{"formula": "tetragonal PrIr4B4", "sg": "P42/n, #86", "xc": "r²SCAN", "B–B nearest-neighbor distance [angstrom]": 1.87, "Ir–B nearest-neighbor distance [angstrom]": 2.10, "Pr–B nearest-neighbor distance [angstrom]": 2.92}
{"formula": "rock-salt VC", "sg": "Fm-3m", "xc": "r²SCAN", "V–C nearest-neighbor distance [angstrom]": 2.07}
{"formula": "tetragonal CrRhPdPt", "sg": "P4mm, #99", "xc": "r²SCAN", "Cr–Rh nearest-neighbor distance [angstrom]": 2.61, "Cr–Pt nearest-neighbor distance [angstrom]": 2.67, "Pd–Pd nearest-neighbor distance [angstrom]": 2.71}
{"formula": "Y12Cu6Bi", "sg": "Im-3", "xc": "r²SCAN", "Cu–Cu nearest-neighbor distance [angstrom]": 2.41, "Y–Cu nearest-neighbor distance [angstrom]": 2.70, "Y–Bi nearest-neighbor distance [angstrom]": 3.57}